Task: estimate the LDA result for the (100) facet of K2CdCl4 (C2/m) (d_slab = 17.2 Å).
Answer: ionization potential 6.31 eV

Q: What does HISS give for the (001) facet of Sc2MoO6 (P4_2/mnm) (d_slab = 18.5 Å)?
A: The ionization potential is 5.66 eV.